{"compound": "cubic RhAl", "space_group": "Pm-3m", "system": "Cu diffusion via vacancies, substitutional on the Rh site, paired with V_Rh", "method": "r2SCAN meta-GGA", "remark": "not checked against measurements", "binding energy of the solute–vacancy pair (positive values mean binding) [eV]": 0.07}
{"compound": "orthorhombic TiSi", "space_group": "Pnma", "system": "Sc diffusion via vacancies, replacing titanium, paired with a titanium vacancy, with b < c < a", "method": "PBEsol on r2SCAN geometries", "remark": "not checked against measurements", "binding energy of the solute–vacancy pair (positive values mean binding) [eV]": 0.01}